First-principles data

formula & symmetry & case & theory & remark & surface formation energy [J/m^2] \\
\hline
NbCo₂ & P6₃/mmc & (101̄0) surface plane, 4.1 Å thin film & DFT-PBEsol & - & 2.94 \\
YBiO₄ & P2/c & (001) surface plane, 8.2 Å thin film & HISS & doubtful: it includes the strain energy of another functional's geometry & 1.06 \\
W₂Fe₃Si & P6₃/mmc & (101̄0) surface plane, 4.1 Å thin film & DFT-HSE06 & doubtful: it includes the strain energy of another functional's geometry & 3.28 \\
MgSn₂As₂ & R3̄m & (112̄0) surface plane, 6.1 Å thin film & MACE-MPA-0 (machine-learned potential) & - & 0.50 \\
ScSeS & C2/m & (001) surface plane, 5.0 Å thin film & PET-MAD-S 1.6 (machine-learned potential) & - & 0.28 \\
BaCu2S2 & Pnma & (001) surface, 20.4 Å film & SevenNet-l3i5+D3(BJ) (machine-learned potential) & - & 0.84 \\
Sr2PtZn & P21/m & (100) surface, 11.5 Å film & DFT-r2SCAN & - & 0.56 \\
Pd₄Au₄Bi & I4/mmm & (100) surface plane, 8.7 Å thin film & vdW-DF-C09 & doubtful: it includes the strain energy of another functional's geometry & 1.74 \\
corundum-type In2O3 & R-3c & (11-20) surface, 8.3 Å film & DFT-HSE06 & - & 1.36 \\
Mg₂CdZnSe₄ & Cm & (010) surface plane, 8.3 Å thin film & DFT-r2SCAN & - & 0.40 \\
Ga₂AsBi & I4̄2d & (110) surface plane, 14.9 Å thin film & SevenNet-l3i5 (machine-learned potential) & - & 0.39 \\
AgCuF₃ & Pnma & (001) surface plane, 5.5 Å thin film & AM05 & doubtful: it includes the strain energy of another functional's geometry & 0.33 \\
WIrRh & P2₁/m & (010) surface plane, 10.8 Å thin film & mBEEF & doubtful: it includes the strain energy of another functional's geometry & 2.70 \\
ScAg₃Zn₂ & P6₃/mmc & (101̄0) surface plane, 3.9 Å thin film & r2SCAN+D3(BJ)-ATM & - & 1.33 \\
RuIr₂Si₂ & P3̄m1 & (0001) surface plane, 10.2 Å thin film & r2SCAN+SOC & doubtful: it includes the strain energy of another functional's geometry & 2.21 \\
Bi₃InSe₆ & Cmc2₁ & (110) surface plane, 8.9 Å thin film & DFT-r2SCAN & - & 0.10 \\
AgCuAl & P2₁/m & (001) surface plane, 8.2 Å thin film & DFT-PBEsol & - & 1.45 \\
AgBS₂ & P2₁ & (100) surface plane, 13.0 Å thin film & PET-OMat-S (machine-learned potential) & - & 0.05 \\
BaPt₄B₄ & I4/m & (001) surface plane, 7.0 Å thin film & DFT-HSE06 & doubtful: it includes the strain energy of another functional's geometry & 1.37 \\
Sc₂IrPt & P4/mmm & (110) surface plane, 6.8 Å thin film & N12 & doubtful: it includes the strain energy of another functional's geometry & 1.64 \\
HfAu₄Ga & Cmmm & (100) surface plane, 9.8 Å thin film & HSE12s & doubtful: it includes the strain energy of another functional's geometry & 1.06 \\
TaNb2W3 & P4/mmm & (110) surface, 9.1 Å film & DFT-PBEsol & - & 3.02 \\
Mg4Sn3 & Immm & (100) surface, 6.5 Å film & HSEsol & doubtful: it includes the strain energy of another functional's geometry & 0.67 \\
Mg₃Y₃IrZn₂ & P6̄2m & (101̄0) surface plane, 18.5 Å thin film & DFT-r2SCAN & - & 1.14 \\
CuSn₂ & Fm3̄m & (111) surface plane, 11.1 Å thin film & DFT-r2SCAN & - & 0.48 \\
Rh₂Pd & I4/mmm & (100) surface plane, 5.4 Å thin film & PET-MAD-S 1.6 (machine-learned potential) & - & 2.45 \\
Sc₂Ge & P4/nmm & (001) surface plane, 14.8 Å thin film & HSE03 & doubtful: it includes the strain energy of another functional's geometry & 0.99 \\
Nb₆Mo₅Mn & Immm & (001) surface plane, 6.7 Å thin film & DFT-HSE06 & doubtful: it includes the strain energy of another functional's geometry & 3.01 \\
BaGa₂Si₂ & Cmcm & (100) surface plane, 8.5 Å thin film & DFT-HSE06 & doubtful: it includes the strain energy of another functional's geometry & 0.75 \\
HfAu₅ & Cmmm & (010) surface plane, 12.0 Å thin film & vdW-DF-C09 & doubtful: it includes the strain energy of another functional's geometry & 1.57 \\
Ba₈Ca & I4/mmm & (100) surface plane, 12.8 Å thin film & PET-MAD-S 1.6 (machine-learned potential) & - & 0.35 \\
BaGeAs & P-6m2 & (11-20) surface, 18.3 Å film & DFT-r2SCAN & - & 0.12 \\